Computed values

compound  system  theory  remark  segregation energy from the film's middle (negative if favorable) [eV per Hf]
polar o-phase (Pca21) ZrO2 (100) film with 6 layers of metal ions and vacuum on both sides  c-axis polarization, (1×2) surface cell, unpassivated, 1 Hf on Zr sites in a 51 Å² cell, dopants in the second cation layer  one-shot HSE06 on r2SCAN+rVV10 orbitals and geometries  the same calculation in r2SCAN+rVV10 missed its lab check; the doped film is only metastable; the doped film is only metastable with the dopants in the middle  0.011